First-principles data

1. K$_3$CsI$_2$Br$_2$ (space group I4/mmm): DFT-PBE volume 46.7 Å3/atom
2. AgGaO$_2$ (silver gallium oxide) (space group P3m1), (11$\bar{2}$0) facet, 6.3 Å thick film: DFT-PBEsol mean nearest-neighbour distance 1.932 Å, distance between the top and bottom atomic planes of the slab 5.136 Å, minimum distance between any two atoms 1.776 Å
3. TiVO3 (space group R3c), Pb substituting for V, 25% Pb: rSCAN (remark: not the ground state) M$_{tot}$ per cell 9 μB, maximum atom-resolved spin moment 2.384 μB
4. W2Mo2Se7Te (space group P3m1), neutral W vacancy (site 2 of 2), 36-atom cell, from the pure elements: DFT-PBEsol (remark: doubtful: it includes the strain energy of another functional's geometry) defect formation energy 4.92 eV
5. L21 SnCo$_2$V, Mn dopant on a vanadium site, substituted fraction x = 1/8: DFT-PBE mean density of states in a window of roughly ±0.4 eV centred on E$_F$ 0.812 states/eV per atom, spin polarization around the Fermi energy 49.12 %, M$_{tot}$ per cell 26 μB, maximum atom-resolved spin moment 3.467 μB
6. rock-salt lead telluride, (001) facet, 6.4 Å thick film: vdW-DF-cx ionization potential 4.54 eV [experiment: PbTe (Fm-3m): ionisation energy = 4.9 eV (photoemission threshold)]
7. t-zirconia, (100) facet, 7.2 Å thick film: DFT-r2SCAN ionization potential 6.15 eV
8. In2GaAl3P6 (space group P31m): SevenNet-0 (machine-learned potential) bulk modulus K 75 GPa